Calculated properties

gallium zinc oxide (amorphous, 5 Ga per 1 Zn), O atom (neighbours Ga at 1.85 Å (which has 4 O), Ga at 1.88 Å (5 O), Zn at 2.02 Å (4 O)), sample 1, generated by quenching, no defect introduced, smeared by 1 eV, energy axis anchored to the peak position measured for ZnO; r²SCAN with half a core hole (remark: not checked against measurements; a learned potential made the glass); O K-edge absorption cross section at the 1st of 3 peaks 1.25 Mb; peak absorption cross section at the oxygen K edge (2nd peak out of 3) 1.20 Mb; σ_peak (O K-edge XAS, peak 3 of 3) 0.76 Mb
reaction of H3PO4(aq) with the low-k SiOCH model cluster Si(OSiH3)2(OH)-CH3 that cleaves the Si–C bond, 3 additional explicit waters, etchant concentration 1 mol/L, associative mechanism, alternative to the lowest-energy path located; r²SCAN-D4/SMD//B3LYP-D4 (remark: this method missed its lab check); Gibbs energy of activation at 25 °C taken as the largest increase from the reactants or any preceding minimum 174.7 kJ/mol
Sc at the [1-10]-tilt Σ3 (112) coherent twin boundary in body-centered cubic Mo, 1.37 solutes per nm² of boundary; RPBE (remark: the same calculation in r2SCAN missed its lab check; the solute's site lies off the boundary plane); ΔE_seg of the lowest-energy segregation site vs. the most stable bulk Mo site (negative = favourable) 0.01 eV
rhombohedral Bi2Te3 (space group R-3m), tungsten interstitial; DD-RSH-CAM (remark: this charge state isn't settled); nearest-neighbour W–Te distance, charge state +3 2.83 angstrom; nearest-neighbour W–Te distance, charge state +2 2.75 angstrom; nearest-neighbour W–Te distance, charge state 0 2.45 angstrom
amorphous In-Ga-Zn-O (In:Ga:Zn = 10:1:1), In atom (bonded to 5 O; 3.79 Å from the defect) at an O vacancy with one H 2.1 Å away (charge -1; as H on metal; the missing O was bonded to 3 In and 1 Zn; the metals nearest to the vacant site are In at 1.6 Å, In at 1.8 Å, Zn at 2.4 Å, In at 2.8 Å and In at 3.5 Å); r2SCAN meta-GGA (remark: such values missed their lab check, which had only other elements; a learned potential made the glass; it may ionize in a larger cell; metals trap two of the electrons, and in HSE06 such forms are almost never as stable as charge +1); ¹¹⁵In quadrupolar coupling constant C_Q -356 MHz; asymmetry ηQ of the quadrupole coupling tensor 0.55
(2×1)-reconstructed Ge(100) surface with each dimer atom capped by one H, adsorbed product of the step Ge-H* + MgCp2 → Ge-Mg(C5H5)* + CpH, θ = 0.78 nm⁻²; r²SCAN on r²SCAN+rVV10 geometries (remark: the product may have lower forms); change in vacuum level on adsorption (after minus before) -0.31 eV
bixbyite O3Y2, silicon–vacancy complex (Si_Y–V_O), charge 0, spin 1/2, on the Y site with 6 O at a mean 2.28 Å, about C1 symmetry, nucleus: Y with 5 O at 2.17 to 2.33 Å, 3.95 Å from the atom with the most spin; r²SCAN on HSE06 geometries (remark: this charge is never the stable one; the isotropic part lacks core polarization); isotropic HFCC of ⁸⁹Y -22.5 MHz; anisotropic ⁸⁹Y hyperfine parameter b (A∥ = a + 2b) -2.70 MHz
Si (space group Fd-3m), interstitial Ga at the perfect screw dislocation, Burgers vector 1/2⟨110⟩, line along ⟨110⟩, core structure: glide set, reconstructed with a double period, one defect per 15.4 Å of line; r2SCAN meta-GGA (remark: not checked against measurements); 0/-1 charge-state transition energy at the dislocation core, referenced to the bulk valence band edge 0.37 eV
(V_As + H) near the interface of cation-terminated In0.5Ga0.5As(001) with overlying Al2O3, d = 7.9 Å into In0.5Ga0.5As, measured from interface 1 (Al2O3 on the upper, cation-terminated (001) face of In0.5Ga0.5As); HSE06 hybrid DFT (remark: one site in one model); net spin magnetic moment in charge state +2 0.00 μ_B; minimum bond length at the H atom (H–In bond), charge state +2 2.007 angstrom; q_IAO(H), charge state +2 -0.17 e
amorphous Si:H at 10 at.% H concentration (cell composition H12Si108), reaction Si-H + CH3OH → Si-OCH3 + H2 of one molecule with one Si-H bond, at one representative 1.5 Å bond, attacked Si with bond lengths Si–H 1.50 Å and Si–Si 2.38, 2.39 and 2.41 Å, leaving H bonded to 1 Si; r²SCAN on r²SCAN+rVV10 geometries (remark: the same calculation in r2SCAN+rVV10 missed its lab check on reaction energies; a learned potential made the glass; some cells of the glass have a lower form); reaction energy ΔE (from the isolated molecule and bare glass, byproduct released as gas, negative if favorable) 0.38 eV
bond-breaking step RhCl(PF3)2* → Rh(PF3)2* + Cl* on hydrogen-precovered rhodium (211), 11.2 H nm⁻², slab area 1.78 × 10⁻¹⁴ cm² per cell; rev-vdW-DF2 (remark: this method missed its lab check on clean surfaces' barriers; no saddle, as the path falls straight to the products; a reactant or product has no intact minimum); maximum energy along the proposed reaction path, relative to the gas-phase reactant -3.54 eV
atomic H adsorbed on Ni-terminated δ-Ni2Si(100) (axes b < a < c) precovered with 11.5 Si per nm², slab area 1.05 × 10⁻¹⁴ cm² per cell; rev-vdW-DF2 (remark: the surface itself rearranges; the layer rearranges into a higher form than its reference, and a lower one may exist); q_Bader(ads) -0.63 e; ΔΦ (after minus before adsorption) 0.02 eV; upper end of the adsorbate's harmonic vibrational spectrum 2052 cm^-1
gas-phase ion-pair formation e⁻ + MnCp(CO)(N2) → Mn(CO)(N2)⁺ + Cp⁻ + e⁻; B2GP-PLYP-D3(BJ)//ωB97X-D3(BJ) (remark: not checked against measurements; a ground state's spin is unsure; spin-contaminated); 0 K thermochemical limit for the reaction 7.73 eV
second transition state in the aqueous oxidation of the Si-Si bond of Si(OH)3-Si(SiH3)3 (a cluster model of silicon) by peracetic acid, 3 further explicit waters, etchant at 1 mol/L, multistep oxidation; at this point: H transfer; ωB97M-V/SMD//B3LYP-D4; WBI(Si–Si_leaving) 0.81; charge of the central Si in Knizia's intrinsic atomic orbital scheme 1.54 e; IAO atomic charge on the departing Si atom -0.26 e
the gas-phase dissociative ionization e⁻ + TiCl3(hfac) → TiCl3⁺ + hfac + 2 e⁻, hfac: hexafluoroacetylacetonato; r²SCAN-D4//ωB97X-D3(BJ) (remark: not checked against measurements); 0 K thermochemical limit for the reaction 12.69 eV
Ni (space group Fm-3m), isolated 0.8 nm thick (111) slab, 4 atomic layers thick, [1-21] transport direction, T = 300 K; DFT (PBEsol) (remark: not checked against measurements); Sharvin conductance per width GSh/W at a Fermi-level offset of -0.2 eV 16.2 G₀/nm; Sharvin conductance per width GSh/W at a Fermi-level offset of -0.1 eV 16.1 G₀/nm; Sharvin conductance per width GSh/W at a Fermi-level offset of +0.1 eV 16.1 G₀/nm; Sharvin conductance per width GSh/W at a Fermi-level offset of +0.2 eV 15.8 G₀/nm